Sn₂Na₂Rb₂Sb₂BrCl (space group P3̄m1)
functional: r2SCAN's bands fitted to HSE06's (with spin-orbit coupling)
electronic band gap used (HSE06 hybrid functional, spin-orbit effects included): 1.47 eV

Cd₂BaSb₂ (space group Pnma), temperature: 600, bands: hse06, carriers: electrons, doping: 19
functional: phonons at Γ and the response to a field (r2SCAN+rVV10)
static dielectric constant used in AMSET: 25.9
effective PO phonon energy ħω_PO: 14 meV

(101̄1)-oriented WB surface (space group P6₃/mmc)
functional: r²SCAN
surface energy σ: 1.68 J m-2

LuNi2O4 (space group Fd-3m)
functional: r²SCAN
E_form: -1.96 eV atom⁻¹

CaAg6 (space group I4/mmm)
functional: r²SCAN
magnetization M: 0.00 μ_B/atom

Be₅Ti₄Si₃ (space group P2/m)
functional: r²SCAN
density: 3.78 g/cm³
cohesive energy per atom: 4.81 eV atom⁻¹
D(E_F): 0.413 per eV per atom

Mg₇Sr₄LiON₇ (space group P3m1)
functional: r²SCAN
K_0: 98 GPa

Ti2TaN3 (space group Immm)
functional: r²SCAN
density: 8.92 g/cm³
energy above the lowest-energy combination of other phases: 88 meV atom⁻¹
cohesive energy per atom: 6.92 eV atom⁻¹
D(E_F): 0.43 per eV per atom

WTa₃Na₂K₂O₁₂ (space group R3m)
functional: r²SCAN
α²F-weighted log-average phonon energy from r2SCAN: 29.0 meV
r2SCAN product λ⟨ω²⟩ of EPC constant and mean square phonon frequency: 515 meV²

(331)-oriented CdHg₂Er surface (space group Fm3̄m)
functional: LDA
surface energy σ: 1.08 J m-2

LuBi3O6 (space group R3)
functional: HSEsol
calculated E_g^dir: 3.43 eV
density: 9.79 g/cm³
energy above the lowest-energy combination of other phases: 73 meV atom⁻¹

NF₇C (space group P2₁/m)
functional: r2SCAN+rVV10
volume per atom: 12.9 A^3/atom

WV₂Ta₃C (space group Fd3̄m)
functional: PBEsol
magnetization M: 0.00 μ_B/atom

MoSc₂C₃ (space group P3̄m1)
functional: r²SCAN
K_0: 217 GPa

Sc₂S₃ (space group Fddd)
functional: HSE06
magnetization M: 0.00 μ_B/atom

ZnMgO₂ (space group P6₃/mmc)
functional: r²SCAN
density: 4.19 g/cm³
energy above the lowest-energy combination of other phases: 266 meV atom⁻¹
cohesive energy per atom: 4.25 eV atom⁻¹

(010)-oriented AlCr₄B₄ surface (space group Immm)
functional: r²SCAN
surface energy σ: 2.51 J m-2

MnZnO₃ (space group R3̄)
functional: r2SCAN+U
shear modulus: 63 GPa
E: 171 GPa

LiAl3GeSb2 (space group Imm2), temperature: 300, carriers: holes, doping: 19
functional: AMSET in r2SCAN with spin-orbit coupling
AMSET-calculated hole mobility μ_h at 300 K: 502 cm2/V·s
S (AMSET, p = 10¹⁹ cm⁻³, T = 300 K): 221 uV/K
AMSET-calculated p-type power factor maximized over carrier concentration at 300 K: 23.2 μW/(cm K²)

RuB (space group P-6m2), spin-orbit: if heavy
functional: r²SCAN
resistivity of a square wire of width 8 nm at 300 K: 11.1 uOhm cm

In2TeSe4 (space group C2/m)
functional: r2SCAN+rVV10
density: 5.55 g/cm³
energy above the lowest-energy combination of other phases: 16 meV atom⁻¹
cohesive energy per atom: 3.12 eV atom⁻¹

SiClF3 (space group R3m), (10-11) surface
functional: r2SCAN+rVV10
surface energy σ: 0.08 J m-2

Rh₂SrO₄ (space group P2₁/m)
functional: HSE06
calculated E_gap: 3.20 eV

VNi₄O₅ (space group I4/m), temperature: 300
functional: Boltzmann equation in the hybrid HSE06
average phonon linewidth-to-frequency ratio at 300 K from the Boltzmann transport equation with HSE06: 1.75 %
coherence (tunnelling) conductivity normalised to total κ_L at 300 K (HSE06 + BTE): 2.28 %

Hf₂In₈O₁₅ (space group C2/c)
functional: r²SCAN
volume per atom: 13.1 A^3/atom

NaBaH2F (space group Pnma)
functional: HSE06
calculated E_gap: 4.14 eV

AlFeN₂ (space group I4̄2d)
functional: r²SCAN
calculated E_g^dir: 1.92 eV

AgSi₂As₃ (space group Cc)
functional: r²SCAN
density: 4.84 g/cm³
cohesive energy per atom: 3.49 eV atom⁻¹

BiYCl₆ (space group R3), gap: HSE06, wavelength: 193, period: 100, width: 30, height: 150
functional: PBEsol with the gap of HSE06, with independent particles
193 nm refractive index (RI) of the film: 2.23
thin-film extinction coefficient (k) at λ = 193 nm: 1.17

Nb6SnAs (space group F4132)
functional: r²SCAN
α²F-weighted log-average phonon energy from r2SCAN: 17.6 meV
clean-limit London penetration depth (r2SCAN): 107 nm
clean-limit coherence length (r2SCAN): 13 nm
Fermi-surface variation of the superconducting energy gap Δ calculated with r2SCAN: 26 %
r2SCAN product λ⟨ω²⟩ of EPC constant and mean square phonon frequency: 356 meV²
thermodynamic critical magnetic field at 0 K: 174 mT

BaS3 (space group P-421m)
functional: r²SCAN
shear modulus: 23 GPa
E: 58 GPa

ZnSnO2 (space group Pnnm)
functional: r2SCAN+rVV10
density: 5.78 g/cm³
energy above the lowest-energy combination of other phases: 87 meV atom⁻¹
cohesive energy per atom: 4.19 eV atom⁻¹